{"formula": "HfNiIrZn", "sg": "I-4m2", "xc": "DFT-r2SCAN", "real part ε1 of the complex permittivity for 633 nm light": -1.9, "imaginary part of the relative permittivity at 633 nm": 21}